DFT results

Th-Hg-Sn compound ThHg2Sn (Fm-3m) by r2SCAN => ρ 12.23 g/cm^3, ΔE vs. competing phases 148 meV/atom, cohesive energy 2.76 eV atom⁻¹, N(EF) 0.42 per eV per atom
Cu2Ga2Te3Se (C2) by r2SCAN+rVV10 => ρ 5.92 g/cm^3, ΔE vs. competing phases 12 meV/atom, cohesive energy 3.42 eV atom⁻¹
Mg4TeSe2S (P-4m2) by r2SCAN => ρ 3.19 g/cm^3, ΔE vs. competing phases 33 meV/atom, cohesive energy 3.53 eV atom⁻¹
lithium scandium fluoride (LiScF4) (Pbcn) by r2SCAN => ρ 3.20 g/cm^3, ΔE vs. competing phases -8 meV/atom, cohesive energy 5.42 eV atom⁻¹
strontium telluride (Sr2Te3) (P-1) by r2SCAN+rVV10 => ρ 4.98 g/cm^3, ΔE vs. competing phases 119 meV/atom, cohesive energy 3.79 eV atom⁻¹
Ca2As2O7 (C2) by r2SCAN => ρ 3.59 g/cm^3, cohesive energy 4.98 eV atom⁻¹
wurtzite-derived Zn2PN3 by r2SCAN => ρ 5.40 g/cm^3, ΔE vs. competing phases -202 meV/atom, cohesive energy 4.00 eV atom⁻¹
yttrium titanium boride (YTiB4) (Pbam) by r2SCAN => ρ 4.70 g/cm^3, ΔE vs. competing phases 116 meV/atom, cohesive energy 6.35 eV atom⁻¹, N(EF) 0.35 per eV per atom